Simulation summary

[optB86b-vdW] bilayer ZrSe2 in the antiparallel AbC CbA configuration, out-of-plane pressure of 1 GPa, stacking labeled bottom to top, anions in uppercase (remark: not checked against measurements; sensitive to the choice of valence shells): energy (enthalpy) relative to AbC AcB stacking = 105.58 meV per unit cell, interlayer spacing between the facing atomic planes = 3.416 Å